Computed values

Q: What does r2SCAN give for an O atom (bonded to 3 Ga at 1.84 to 1.95 Å) in amorphous In-Ga mixed oxide with a molar In-to-Ga ratio of 1:5 (defect-free, quenched sample 8) (remark: such values missed their lab check; a learned potential made the glass)?
A: The NQCC C_Q for ¹⁷O is 5.69 MHz and the quadrupolar asymmetry is 0.25.

Task: estimate the PBEsol (partly with r²SCAN force constants) + T-matrix and Boltzmann transport result for a C substitutional on O in corundum-type Ga2O3 (charge -1, 1 unpaired electron, no free-carrier scattering, averaged over directions) (remark: the same calculation in r2SCAN missed its lab check on dopants that give free carriers; the defect's scattering is probably a little low; leaves out scattering by the defect's spin or reorientation; the change in the bonds probably reaches beyond the atoms calculated).
Answer: κL at 300 K with 1 × 10¹⁷ defects/cm³ 15.3 W/m·K, lattice thermal conductivity (LTC) with 1 × 10^18 defects/cm^3 at T = 300 K 15.2 W/m·K, lattice heat conductivity for 1 × 10¹⁹ defects per cubic centimeter at 300 K 15.2 W/m·K, lattice thermal conductivity at 300 K for a defect concentration of 1 × 10²⁰ cm⁻³ 14.4 W/m·K and lattice part of the thermal conductivity at 300 K with 1 × 10²¹ defects per cm³ 10.8 W/m·K

Task: estimate the r2SCAN result for Y-substituted Hf site at the (011) twin boundary of monoclinic-phase HfO2 (most stable site, charge -1, one solute atom per 1.13 nm²) (remark: no finite-size charge correction; the two grains differ in potential).
Answer: smallest Y-O spacing around the Y solute 2.13 Å, net Bader charge of the Y solute 2.26 e and Voronoi volume of the Y solute 11.2 Å³

Q: What does DD-PBE0 on HSE06 geometries give for Ge on Zr's site next to a vacancy of O in monoclinic ZrO2 in P21/c (charge -1, spin 1/2, on the O site with 3 Zr at a mean 2.09 Å, about C1 symmetry, nucleus: Zr with 6 O at 2.03 to 2.19 Å, 3.5 Å from the atom with the most spin) (remark: the isotropic part is numerically unsure by about 3 MHz; the isotropic part lacks core polarization)?
A: The ⁹¹Zr isotropic hyperfine coupling constant is -24.4 MHz.

Task: estimate the DD-PBE0 on HSE06 geometries result for Mg on Ga's site next to O on P's site in zinc-blende GaP in F-43m (charge -1, spin 1/2, about Cs symmetry, nucleus: O with 2 Ga at 1.94 Å and 1 Mg at 2.00 Å, part of the defect, 2.89 Å from the atom with the most spin).
Answer: ¹⁷O A_iso -129 MHz, A_dip(¹⁷O) (A∥ = A_iso + 2A_dip) -8.33 MHz, CQ(¹⁷O) -5.31 MHz and integrated spin magnetization in the atom's Voronoi volume 0.094 electrons

Task: estimate the r²SCAN molecular dynamics result for the recoil ejection of MgF from the surface of initially bare MgO(100), with O replaced by 2 F at 8.5 per nm² (kick along the outward normal to the group MgF as a whole with ligands that it shared with its neighbours, which has 3 Mg-F, 1 Mg-O and 1 F-Mg bonds to the surface and whose Mg is outermost, 1.41 nm² cell at 0 K, one trajectory after a recoil of 9.7 eV, the departing fragment being the kicked atoms with any ligands that hung on them, less any that have broken away).
Answer: elevation gain of the departing fragment at 99.52 fs 3.51 Å

Q: What does HISS give for a Nb substitutional on Al in corundum (Al2O3) (net spin 0 μB at charge +2 and 1 μB at charge +1) (remark: this method missed its lab check)?
A: The (2+/+) double donor level above the valence band is 3.97 eV and the (2+/+) double donor level below the conduction band is 5.47 eV.

Q: What does optB88-vdW on rev-vdW-DF2 geometries give for an ordered monolayer of the thiol C8H18S (R-SH → RS* + ½ H2, R = octyl) on unfunctionalized TiN(100) (3.2 molecules per nm², 2 per cell) (remark: this kind of calculation missed its lab check; such changes were mostly too negative; noisy by about 0.05 eV)?
A: The work function shift ΔΦ on coating is 0.85 eV.

Task: estimate the HSE06 result for a H interstitial defect in stibnite Sb2S3 (remark: a lower state may be missing).
Answer: highest stable charge q 1 e and lowest charge state that is stable -1 e

Q: What does LAK on r²SCAN geometries give for a Zn atom (bonded to 4 O; 2.36 Å from the defect) at an O vacancy with one H 4.4 Å away (charge +1; as H on metal; the missing O was bonded to 2 Ga and 1 Zn; the metals nearest to the vacant site are Ga at 1.8 Å, Ga at 2.0 Å, Zn at 2.7 Å, Zn at 2.9 Å and Zn at 3.2 Å) in a-InGaZnO4 cooled at a rate of 3 × 10¹² K/s (remark: such values missed their lab check; a learned potential made the glass)?
A: The ⁶⁷Zn C_Q is 34.8 MHz.

Task: estimate the rev-vdW-DF2 result for an ordered monolayer of the phosphonic acid C4H11O3P (R-PO(OH)2 → RPO3* + H2, R = butyl) on bare Pt(111) (3.75 molecules per nm², 1 per cell).
Answer: number of gauche dihedrals in the tail chains 0 per cell, mean count of surface attachment bonds 3 per molecule and average adsorbate–substrate bond length d(O–Pt) 2.08 Å

Task: estimate the r²SCAN+rVV10//rev-vdW-DF2 result for the reaction Si3H8* → SiH3SiH2* + SiH3* on Ni-terminated δ-Ni2Si(100) (axes b < a < c) precovered with 2.9 PF3 per nm² (1.05 nm² cell) (remark: the same calculation in rev-vdW-DF2 missed its lab check on clean surfaces' barriers; the layer rearranges into a higher form than its reference, and a lower one may exist; an adsorbate has partly split; it may split as it lands; the barrier may be too low, as DFT didn't follow the whole path).
Answer: barrier height from the adsorbed reactant to the transition state 0.40 eV

Task: estimate the r²SCAN on HSE06 geometries result for Nb on Si's site in beta-Si3N4 in P63/m (charge 0, spin 1/2, about Cs symmetry, nucleus: N with 2 Si at 1.71 Å and 1 Nb at 2.02 Å, 2.02 Å from the atom with the most spin).
Answer: quadrupolar coupling constant CQ for nitrogen-14 -1.57 MHz and integrated spin magnetization in the atom's Voronoi volume 0.058 electrons

Task: estimate the r²SCAN on HSE06 geometries result for a single vacancy neighboring a H interstitial defect in diamond-cubic Ge in Fd-3m, No. 227 (at the measured lattice, charge -2, spin 1/2, about Cs symmetry, nucleus: Ge with 4 Ge at 2.45 to 2.46 Å, 4.27 Å from the atom with the most spin, mean of 2 alike) (remark: probably depends on the cell's size; sensitive to the k-mesh).
Answer: integrated spin magnetization in the atom's Voronoi volume 0.019 electrons

Q: What does r²SCAN ΔSCF on r²SCAN+rVV10 geometries give for a Cl atom (bonded to Ti of the surface; one of 2 alike) of reacted SnCl4 (split into Cl2Sn (on Si and Ti) and 2 × Cl (on Ti)) on pristine (001) facet of C54-type TiSi2 (coverage 0.64 per nm²) (remark: not checked against measurements; the thin slab distorts; the surface is metastable, as it has a lower form; other products may be lower)?
A: The Cl 2p3/2 binding energy shift relative to Cl bonded to Sn in gas-phase SnCl4 (work function of the adsorbate-free surface added) is -4.55 eV, the Cl 2p3/2 BE shift, initial-state part (adsorbate-free surface WF added, reference: Cl bonded to Sn in gas-phase SnCl4) is -2.06 eV and the Cl 2p3/2 BE shift due to final-state effects, referenced to Cl bound to Sn in SnCl4 vapor (WF of the adsorbate-free surface added to the BE) is -2.49 eV.

Task: estimate the result of a mean-field microkinetic model on optB88-vdW//rev-vdW-DF2 (worse than guessing on published processes) for Ni grown by thermal ALD on Ni(111) from Ni(dmap)2/H2O (doses: 10 Pa for 2 s then 100 Pa for 10 s, with 5 s purges, dmap: 1-dimethylamino-2-propoxide) (remark: this model missed its lab check; the model has no sink for the precursor's carbon, so any that stays limits growth; no sign that the precursor is stable).
Answer: upper temperature limit of the ALD window (scanned from 50 to 400 °C) 250 °C

Task: estimate the r²SCAN+rVV10 result for the reaction Ti-O + HBr → Ti-Br + H-O of one molecule with one Ti-O bond in a-TiO2 (at one 2.08 Å bond picked for a low transition state and for a low product, with the attacked Ti bonded to 5 O, and the leaving O to 2 Ti at an angle of 143° to the bond) (remark: this method missed its lab check on reaction energies; a learned potential made the glass; other bonds change too; the search is unsure in glasses with a metal; the molecule falls apart with no barrier; the attacked bond doesn't fully break).
Answer: reaction free energy (25 °C, 1 bar of each gas) 0.08 eV, reaction free energy (400 °C, 1 bar of each gas) 0.67 eV and reaction free energy (900 °C, 1 bar of each gas) 1.42 eV

Task: estimate the r2SCAN result for an In atom (with a share of the trapped electrons; neighbours O at 2.12, 2.20, 2.34 and 2.50 Å; nearest metal Ga at 2.67 Å; 1.83 Å from the defect) at an O vacancy holding one H (charge -1; as H on metal; the missing O was bonded to 1 In, 1 Ga and 1 Zn; nearest metals Ga at 1.5 Å, In at 1.8 Å, Zn at 2.3 Å, In at 3.4 Å and Ga at 3.6 Å) in amorphous In-Ga-Zn oxide (In:Ga:Zn = 1:4:1) (remark: not checked against measurements; a learned potential made the glass; metals trap two of the electrons, and in HSE06 such forms are almost never as stable as charge +1; without the cell's charged background, about 0.2 eV higher per unit of positive charge; with the core hole its sign may differ).
Answer: initial-state In 1s core-level shift (CLS) from the mean In binding energy in the defect-free film 0.08 eV and In 1s binding energy shift in the initial-state approximation, relative to the same atom without the defect 0.23 eV

Task: estimate the TASK result for interstitial H near the interface of Si3N4 on the polar faces of GaN (2.7 Å into the amorphous Si3N4 from interface 1, the Ga face, (0001), of GaN against Si3N4, bonded to 1 N at charge +2, bonded to 1 Si at charge -1) (remark: one site in one model; the defect moves or rebonds away from this site; the H stays a proton, with its electrons on the stack's own atoms; its depth differs with its charge; the same calculation in HSE06 missed its lab check).
Answer: effective Hubbard correlation energy U of the defect at charge 0 -0.82 eV

Q: What does TASK on r²SCAN geometries give for AlP (F-43m) with S on 6.25% of the P sites (1.5×10²¹ cm⁻³) (periodic array of neutral dopants, at the undoped r2SCAN lattice, no spin-orbit coupling) (remark: not checked against measurements)?
A: The EF − EC (rigid-band approximation, undoped host at the same electron concentration) is 0.550 eV and the rigid-band density of states at the Fermi level of the undoped host at the same electron concentration is 5.1e+21 per eV per cm³.

Q: What does PBEsol ΔSCF on r²SCAN+rVV10 geometries give for a C atom (in C4H10Al; bonded to 3 H and C; C-C 1.54 Å) of reacted AlEt3 (split into C4H10Al (on Al and N) and C2H5 (on Al)) on clean (10-10)-oriented AlN surface (coverage 1.08 per nm²) (remark: its lab check passed, but had no case like this; other products may be lower)?
A: The C 1s BE (vs. E_vac of the adsorbate-free surface, one-point calibration to experiment) is 290.33 eV.

Task: estimate the result of a mean-field microkinetic model on r²SCAN+rVV10//rev-vdW-DF2 (worse than guessing on published processes) for thermal ALD of Ir on Ir(100) from Ir(MeCp)(chd), then CH3OH (doses: 10 Pa for 2 s then 100 Pa for 10 s, with 5 s purges, chd: 1,3-cyclohexadiene) (remark: this model missed its lab check; the precursor already loosens a ligand as it lands; the model has no sink for the precursor's carbon, so any that stays limits growth; no growth of Ir, with solid C favoured; that may be false, as this functional puts deposition too far uphill).
Answer: net growth per cycle (GPC) of Ir at 100 °C 0.00 atoms/nm², net growth per cycle (GPC) of Ir at 300 °C 0.00 atoms/nm² and net growth per cycle (GPC) of Ir at 400 °C 0.00 atoms/nm²

Q: What does r²SCAN+rVV10 give for an unsupported orthorhombic SnO2(100) film (α-PbO2 type, Pbcn, 3 cation layers) (indexed on a 4.7 × 5.7 × 5.2 Å cell, bare) (remark: the same calculation in HSE06 missed its lab check; the k-mesh can miss a band edge)?
A: The average bulk-referenced IP of the two surfaces is 8.95 eV.

Task: estimate the r2SCAN result for an In atom (bonded to 6 O; 3.47 Å from the defect) at an O vacancy with one H 2.9 Å away (charge -1; as H on metal; the missing O was bonded to 2 In, 1 Ga and 1 Zn; the metals nearest to the vacant site are In at 1.4 Å, Ga at 1.7 Å, In at 2.5 Å, Zn at 2.5 Å and In at 3.6 Å) in amorphous phase of In-Ga-Zn-O with 3:1:1 cation stoichiometry (remark: such values missed their lab check, which had only other elements; a learned potential made the glass; metals trap two of the electrons, and in HSE06 such forms are almost never as stable as charge +1).
Answer: ¹¹⁵In NMR quadrupolar coupling parameter C_Q -261 MHz and quadrupolar asymmetry 0.58